DFT results

Crystal & Space group & System & Theory & Remark & Density of states within about 0.4 eV of the Fermi level [states/eV per atom] \\
\hline
orthorhombic RuB$_2$ & - & Ga atom occupying a B lattice site (Ga$_{\mathrm{B}}$), 1/16 substitution & DFT (r2SCAN) & - & 0.247 \\
YbPd$_4$Pt & Cmmm & - & DFT (r2SCAN) & doubtful: two programs disagree under PBEsol & 0.747 \\
Zr$_3$Ru$_4$Ga & P4/mmm & neutral Ga vacancy (V$_{\mathrm{Ga}}$), 32-site supercell & DFT (r2SCAN) & - & 0.414 \\
Ca$_3$Cu$_2$Ga$_9$ & Immm & Si atom occupying a Ga lattice site (Si$_{\mathrm{Ga}}$) (6-fold site), 5.56% Si substitution & r²SCAN+SOC & - & 0.265 \\